DFT results

Compound; Space group; System; Theory; Remark; Substitution energy E_sub [eV]
AlLiRb₂H₆; Fm3̄m; potassium substituting for rubidium, sublattice concentration 1/8; r²SCAN; -; -0.1
SnGe₂; Pmm2; bismuth substituting for tin (site 2 of 4), sublattice concentration 1/8; MACE-MPA-0 (machine-learned potential); -; 0.4
double perovskite CoSr₂TeO₆; -; manganese substituting for cobalt, sublattice concentration 1/4; r²SCAN; -; -1.9
ZnRh₄La₂Ge₃; C222; tin substituting for germanium (4-fold site), sublattice concentration 1/9; MS-PBEl; doubtful: it includes the strain energy of another functional's geometry; 0.2
CuLuSrSe₃; Cmcm; phosphorus substituting for selenium (5-fold site), sublattice concentration 1/18; SOGGA; doubtful: it includes the strain energy of another functional's geometry; 2.0
CuPN2; I-42d; Ge substituting for N, 1 in 16; HSE06; -; 4.9
AlRu₂Nb; Fm3̄m; arsenic substituting for aluminum, sublattice concentration 1/8; PBEsol; -; 1.9
hexagonal WSi₂; -; iridium substituting for tungsten, sublattice concentration 1/9; HSE06; doubtful: it includes the strain energy of another functional's geometry; 1.6